Calculations on MgPd4Zn2Ga in P4/mmm with r2SCAN+rVV10 yield a DOS near EF (about ±0.4 eV) of 0.290 states/eV per atom.

With DFT (r2SCAN), we obtain for lanthanum replacing calcium (LaCa) in Ba3CaAu in R-3m, no. 166 (sublattice concentration 1/7) (remark: doubtful: two programs disagree under PBEsol) a DOS near EF (about ±0.4 eV) of 1.364 states/eV per atom.

With DFT (PBEsol), we obtain for Al substituting for Sn in Nb4SnC2P in P-6m2 (1 in 4) a DOS near EF (about ±0.4 eV) of 0.417 states/eV per atom.

With r2SCAN+rVV10, we obtain for Se substituting for Br in PdBr2 in P42/mnm (6.25% Se) (remark: doubtful: it relaxed to a cell whose proportions differ from the given one's by over 8%) a DOS near EF (about ±0.4 eV) of 0.390 states/eV per atom.

With optB86b-vdW, we obtain for Ta2WRu9 in P4/mmm, no. 123 a DOS near EF (about ±0.4 eV) of 1.063 states/eV per atom.

Calculations on Sc5SiSeS4 in C2/m, no. 12 with vdW-DF2 yield a DOS near EF (about ±0.4 eV) of 0.240 states/eV per atom.

With WC, we obtain for BaPtAuBiSb in P21/m a DOS near EF (about ±0.4 eV) of 0.351 states/eV per atom.

Calculations on gold replacing cobalt (AuCo) in L21 FeCo2Ga (sublattice concentration 1/16) with r2SCAN+rVV10 yield a DOS near EF (about ±0.4 eV) of 0.327 states/eV per atom, a spin polarization P close to the Fermi level of 4.01 %, a net spin magnetic moment per cell of 42.26 μB and a largest single-site spin moment (m_max) of 3.014 μB.

Calculations on W substituting for Ru in Ba3ZrRu2O9 in P63/mmc (1 in 4) with DFT (r2SCAN) yield a DOS near EF (about ±0.4 eV) of 0.343 states/eV per atom.

With DFT (PBEsol), we obtain for palladium replacing iron (PdFe) in L12 Fe3Al (Pd doping level: 16.7%) a DOS near EF (about ±0.4 eV) of 0.721 states/eV per atom, a spin polarization P close to the Fermi level of -40.44 %, a net spin magnetic moment per cell of 11.56 μB and a largest single-site spin moment (m_max) of 2.380 μB.

With DFT (PBEsol), we obtain for a neutral Al vacancy (site 2 of 2) in dhcp Al in P63/mmc (36-atom cell) (remark: doubtful) a DOS near EF (about ±0.4 eV) of 0.380 states/eV per atom.

With rVV10, we obtain for gallium replacing tin (Ga_Sn) (site 2 of 3) in VSn3S6Se2 in P2/m, no. 10 (sublattice concentration 1/6) a DOS near EF (about ±0.4 eV) of 0.411 states/eV per atom, a spin polarization P close to the Fermi level of 38.33 %, a net spin magnetic moment per cell of 0.904 μB and a largest single-site spin moment (m_max) of 0.662 μB.

With r2SCAN-L, we obtain for a neutral vacant nitrogen site (VN) in Hf5TaC4N2 in P-3m1, no. 164 (36-atom host supercell) a DOS near EF (about ±0.4 eV) of 0.187 states/eV per atom.

Calculations on gallium replacing aluminum (GaAl) (next to 11 Al and 1 Ge) in Al8Ge in I4/mmm, no. 139 (sublattice concentration 1/24) with DFT (r2SCAN) yield a DOS near EF (about ±0.4 eV) of 0.402 states/eV per atom.

With DFT (r2SCAN), we obtain for a neutral vacant scandium site (VSc) (site 1 of 3) in Sc2ZrCo3 in P-3m1, no. 164 (36-atom host supercell) a DOS near EF (about ±0.4 eV) of 0.521 states/eV per atom, a spin polarization P close to the Fermi level of -0.83 %, a net spin magnetic moment per cell of 6.976 μB and a largest single-site spin moment (m_max) of 1.175 μB.

Calculations on InGa3N3As in Cm, no. 8 with rMS-RPBEl yield a DOS near EF (about ±0.4 eV) of 0.062 states/eV per atom.

With DFT (PBEsol), we obtain for RuCo5 in P-3m1, no. 164 a DOS near EF (about ±0.4 eV) of 1.043 states/eV per atom, a spin polarization P close to the Fermi level of -32.17 % and a largest single-site spin moment (m_max) of 1.656 μB.

Calculations on a neutral vacant zinc site (VZn) (5-fold site) in Y2AuZn5 in P2_1/m, no. 11 (32-atom host supercell) with DFT (PBEsol) yield a DOS near EF (about ±0.4 eV) of 0.559 states/eV per atom.

With HSEsol, we obtain for a neutral interstitial oxygen atom (O_i) in TiIrP in Pnma, no. 62 (24-atom host supercell) a DOS near EF (about ±0.4 eV) of 0.195 states/eV per atom.

With hybrid DFT (HSE06), we obtain for Bi substituting for Sn in Ba2Ir2SnSi in P4mm (1 in 4) a DOS near EF (about ±0.4 eV) of 0.484 states/eV per atom.

Calculations on a neutral vacant aluminum site (VAl) (next to 8 Al and 4 Ti) in HfGa2-type TiAl2 (24-atom host supercell) with TPSS yield a DOS near EF (about ±0.4 eV) of 0.505 states/eV per atom.

With OFR2, we obtain for CaZn11 in I4_1/amd, no. 141 a DOS near EF (about ±0.4 eV) of 0.195 states/eV per atom.

With DFT (LDA), we obtain for Hf5Ni in P2/m, no. 10 a DOS near EF (about ±0.4 eV) of 1.136 states/eV per atom.

With hybrid DFT (HSE06), we obtain for a neutral vacant niobium site (VNb) in ScNbPd6 in P4/mmm, no. 123 (32-atom host supercell) a DOS near EF (about ±0.4 eV) of 0.270 states/eV per atom.